DFT results

## Al2BPAs2 (P3m1), external pressure of 3 GPa
DFT-HSE06 results
calculated min. direct gap: 1.219 eV

## Rb3BiSe4 (I-43m)
evGW0@PBEsol results
calculated min. direct gap: 2.394 eV